Calculated properties

Crystal  Symmetry  Case  Theory  Remark  ⁷Li isotropic hyperfine coupling constant [MHz]  Anisotropic ⁷Li hyperfine constant b (A∥ = a + 2b) [MHz]  ⁷Li quadrupole coupling constant (QCC) [MHz]  Integrated spin magnetization in the atom's Voronoi volume [electrons]
monoclinic HfO2  P21/c  Li on Hf's site, charge -2, spin 1/2, about C1 symmetry, nucleus: Li with 5 O at 1.93 to 2.27 Å, part of the defect, 2.18 Å from the atom with the most spin  DD-PBE0 on HSE06 geometries  this charge is never the stable one  -1.69  2.13  -0.08  -0.003